DFT results

crystal & system & method & remark & binding energy E$_b$ of the zinc 2p3/2 level with respect to the vacuum level of the surface without adsorbates (calibrated to one measured line) [eV] \\
\hline
hydroxylated (0001) slab of wurtzite ZnO (bridging OH: 5.6 nm⁻²) & surface Zn atom (bonded to 3 O, and to F of the adsorbate; 1.4 Å below the adsorbate-free surface's top heavy atom; one of 2 alike) beside reacted NF3 (split into NO (with O from the slab, on O) and 3 × F (on Zn)), adsorbed at an areal density of 0.92/nm² & r2SCAN ΔSCF on r2SCAN+rVV10 geometries & its lab check passed, but had no case like this; the slab has an unscreened polarization field; the slab's own field lowers the top's lines by roughly 0.2 eV against the substrate's; its calibration, in a metal, may not carry over; other products may be lower & 1024.42 \\